Simulation summary

[DFT-HSE06] VCoGe in P63/mmc, -2.4% biaxial strain in the (0001) plane: lowest optical-branch frequency at the BZ center (negative for an imaginary mode) = -98.67 cm-1